According to r2SCAN+rVV10, the reaction Si3H8(g) → SiH(SiH3)2* + H* (dissociative adsorption) at the two atoms of one dimer (bare Ge and bare Ge) on otherwise Cl-covered Ge(001)-2×1 (2.56 nm² cell) has an interatomic distance of the newly created Si-Ge bond in the reaction product of 2.40 Å and an interatomic distance of the newly created H-Ge bond in the reaction product of 1.53 Å.